{"compound": "Ti4Si3Ge", "space_group": "Cmmm", "method": "GGA-PBEsol", "remark": "doubtful: it includes the strain energy of another functional's geometry", "relative energy E_rel (reference: Fmmm ordering) [meV atom⁻¹]": -5.925}